Simulation summary

| Crystal | System | Functional | Remark | Bond length Br-Co (to the surface) [Å] | Height above the adsorbate-free surface's top heavy atom [Å] |
|---|---|---|---|---|---|
| bare (0001)-oriented cobalt surface | Br atom (bonded to 3 Co of the surface) of reacted HBr (split into Br (on Co) and H (on Co)), adsorbed at an areal density of 1.19/nm² | r2SCAN+rVV10 | other products may be lower | 2.47 | 2.0 |